Computed values

At the rVV10 level, C26H16 (space group P-1) (at 2 GPa) (remark: doubtful: the cell isn't fully relaxed; without LO-TO splitting) shows a maximum zone-center phonon frequency (no LO-TO splitting) of 3133 cm⁻¹.

At the PET-OMAD-S (machine-learned potential) level, GeAs₂S₂Te₂ (space group Imm2, orthorhombic) (remark: without LO-TO splitting) shows a maximum zone-center phonon frequency (no LO-TO splitting) of 326 cm⁻¹.

At the DFT (PBEsol) level, In₂AlGa₃Hg₂ (space group Immm, orthorhombic) (remark: without LO-TO splitting) shows a maximum zone-center phonon frequency (no LO-TO splitting) of 202 cm⁻¹.

At the HSE06+D3(BJ) level, C₃₄H₂₀F₄O₂ (space group P-1, triclinic) (P = 4.5 GPa) (remark: without LO-TO splitting) shows a maximum zone-center phonon frequency (no LO-TO splitting) of 3298 cm⁻¹.

At the SG4 level, Cs2CeI6 (space group P-3m1) (remark: without LO-TO splitting) shows a maximum zone-center phonon frequency (no LO-TO splitting) of 165 cm⁻¹.

At the HSE06 hybrid DFT level, La2PtAuGa4Al8 (space group I4/mmm) (remark: without LO-TO splitting) shows a maximum zone-center phonon frequency (no LO-TO splitting) of 363 cm⁻¹.

At the PET-OMat-S (machine-learned potential) level, InCo₆Sb (space group P4/mmm, tetragonal) (remark: without LO-TO splitting) shows a maximum zone-center phonon frequency (no LO-TO splitting) of 241 cm⁻¹.

At the rVV10 level, GeBi₂Sb₂S₇ (space group P-3m1, trigonal) (remark: without LO-TO splitting) shows a maximum zone-center phonon frequency (no LO-TO splitting) of 262 cm⁻¹.

At the SevenNet-l3i5 (machine-learned potential) level, Al₅FeMn₂ (space group Amm2, orthorhombic) (remark: without LO-TO splitting) shows a maximum zone-center phonon frequency (no LO-TO splitting) of 403 cm⁻¹.

At the DFT-LDA level, ScAsTe (space group P4/nmm, tetragonal) (remark: without LO-TO splitting) shows a maximum zone-center phonon frequency (no LO-TO splitting) of 239 cm⁻¹.

At the DFT-LDA level, GeH₃Cl (space group Cmc2₁, orthorhombic) (remark: without LO-TO splitting) shows a maximum zone-center phonon frequency (no LO-TO splitting) of 2159 cm⁻¹.

At the CHGNet 0.3.0 (machine-learned potential) level, ReCrO₆ (space group P4/mmm, tetragonal) (remark: without LO-TO splitting) shows a maximum zone-center phonon frequency (no LO-TO splitting) of 726 cm⁻¹.

At the DFT (PBEsol) level, Mg₄CsPAs₂ (space group P4/mmm, tetragonal) (remark: without LO-TO splitting) shows a maximum zone-center phonon frequency (no LO-TO splitting) of 318 cm⁻¹.

According to PET-MAD-S 1.6 (machine-learned potential), TiTa2W8 (space group C2/m) (remark: without LO-TO splitting) has a maximum zone-center phonon frequency (no LO-TO splitting) of 265 cm⁻¹.

At the PET-OMat-S (machine-learned potential) level, Ru₅Nb₄Ta (space group P2/m, monoclinic) (remark: without LO-TO splitting) shows a maximum zone-center phonon frequency (no LO-TO splitting) of 234 cm⁻¹.

According to DFT (PBEsol), V₂MoBaO₈ (space group P-3m1, trigonal) (remark: without LO-TO splitting) has a maximum zone-center phonon frequency (no LO-TO splitting) of 924 cm⁻¹.

According to PET-OMat-S (machine-learned potential), GaInAs₂ (space group P3m1, trigonal) (lattice fixed to that of InGaSb₂) (remark: without LO-TO splitting) has a maximum zone-center phonon frequency (no LO-TO splitting) of 168 cm⁻¹.

According to MACE-MPA-0 (machine-learned potential), LuGeSi (space group Cmcm, orthorhombic) (remark: without LO-TO splitting) has a maximum zone-center phonon frequency (no LO-TO splitting) of 367 cm⁻¹.

At the HSE06 hybrid DFT level, La3Rh2NiSn3 (space group P-62m) (remark: without LO-TO splitting) shows a maximum zone-center phonon frequency (no LO-TO splitting) of 190 cm⁻¹.

According to SevenNet-l3i5 (machine-learned potential), Au₃SO₄F (space group P-43m, cubic) (remark: without LO-TO splitting) has a maximum zone-center phonon frequency (no LO-TO splitting) of 896 cm⁻¹.

At the DFT-LDA level, antiperovskite Cu₄N (remark: without LO-TO splitting) shows a maximum zone-center phonon frequency (no LO-TO splitting) of 667 cm⁻¹.

According to DFT (PBEsol), Zn₃MgSe₂Te₂ (space group Cmmm, orthorhombic) (remark: without LO-TO splitting) has a maximum zone-center phonon frequency (no LO-TO splitting) of 246 cm⁻¹.

At the MACE-MPA-0 (machine-learned potential) level, Li4ZnP2 (space group R-3m) (remark: without LO-TO splitting) shows a maximum zone-center phonon frequency (no LO-TO splitting) of 397 cm⁻¹.

At the PET-OMat-S (machine-learned potential) level, Al₅RhCo₂Ir₂ (space group C2/m, monoclinic) (remark: without LO-TO splitting) shows a maximum zone-center phonon frequency (no LO-TO splitting) of 369 cm⁻¹.

At the MACE-MPA-0 (machine-learned potential) level, AlFeSrSe₄ (space group P4/nbm, tetragonal) (remark: without LO-TO splitting) shows a maximum zone-center phonon frequency (no LO-TO splitting) of 351 cm⁻¹.

At the PET-OMat-S (machine-learned potential) level, Pb₄SSe₂Te (space group I-42m, tetragonal) (remark: without LO-TO splitting) shows a maximum zone-center phonon frequency (no LO-TO splitting) of 160 cm⁻¹.

According to DFT (PBEsol), ZnNi₉P₂ (space group P4/mmm, tetragonal) (remark: without LO-TO splitting) has a maximum zone-center phonon frequency (no LO-TO splitting) of 326 cm⁻¹.

According to DFT (PBEsol), SrCaCr2O8 (space group I-4m2) (remark: without LO-TO splitting) has a maximum zone-center phonon frequency (no LO-TO splitting) of 930 cm⁻¹.

According to PET-MAD-S 1.6 (machine-learned potential), GaInNAs (space group Pm, monoclinic) (remark: without LO-TO splitting) has a maximum zone-center phonon frequency (no LO-TO splitting) of 580 cm⁻¹.

At the PET-MAD-S 1.6 (machine-learned potential) level, AuBa (space group Pm-3m, cubic) (remark: without LO-TO splitting) shows a maximum zone-center phonon frequency (no LO-TO splitting) of 79 cm⁻¹.

At the DFT-LDA level, SrKP (space group P4/nmm, tetragonal) (remark: without LO-TO splitting) shows a maximum zone-center phonon frequency (no LO-TO splitting) of 223 cm⁻¹.

At the MACE-MPA-0 (machine-learned potential) level, ZrCaN₂O₈ (space group P-3, trigonal) (remark: without LO-TO splitting) shows a maximum zone-center phonon frequency (no LO-TO splitting) of 947 cm⁻¹.